First-principles data

## Y3AsTe3 (P6_3/m, No. 176)
r²SCAN+rVV10 results
atomic volume: 36 Å^3/atom

## Ru5WSi4 (P4/mmm, No. 123)
r²SCAN results
intensity reflection coefficient at 450 nm: 47 %
intensity reflection coefficient at 550 nm: 49 %
intensity reflection coefficient at 633 nm: 45 %
intensity reflection coefficient at 650 nm: 45 %

## Zr7As4 (C2/m, No. 12)
r²SCAN results
N(EF): 0.61 per eV per atom

## AsTeS2 (P1, No. 1)
r²SCAN+rVV10 results
electron effective mass: 0.38 m_0

## CaZnIn4 (Cmcm)
r²SCAN results
theoretical band gap Eg: 0.0 eV

## ScCu2Zn9 (I41/amd)
r²SCAN results
enthalpy of formation: -0.2 eV atom⁻¹

## CsPb2HgBr8 (P-1)
r²SCAN+rVV10 results
average Bader charge of Cs: 0.86 e
average Bader charge of Pb: 1.22 e
average Bader charge of Hg: 0.74 e
average Bader charge of Br: -0.51 e

## C15H15N3O2S (P-1, No. 2)
r²SCAN+rVV10 results
conduction-band effective mass at 30° from the a axis: 2.4 m_0
effective mass of electrons at an angle of 7° to [110]: 8.5 m_0